DFT results

TaWSe4, neutral Ta vacancy in a sheet, 36-atom cell; PBE; work function 5.26 eV
CoAl, slab cut parallel to the (001) plane, about 12 Å thick (on the ordered crystal's own axes), with Ti for the outermost Al; r2SCAN; work function 3.84 eV
TiMoN [I-4m2], (100) surface, 6.4 Å film; PBE; work function 3.85 eV
(100) ZrTi5N6 surface [C2/m], 13.0 Å film; PBE; work function 3.01 eV
(110) NbP surface [I41md], 5.9 Å film; r2SCAN (remark: doubtful); work function 3.83 eV
Sn2Ge2H, two-dimensional structure, with Br for the outermost H; PBEsol (remark: doubtful); work function 5.77 eV
(010) NiAuSn8 surface [C222], 5.7 Å film; LDA (remark: doubtful: the k-mesh, or the interpolation on it, may be too coarse); work function 4.40 eV
(110) Pd surface [Fm-3m], 7.0 Å film; PBEsol; work function 4.89 eV; vs experiment: work function = 5.2 eV (single crystal, (110) face, photoemission)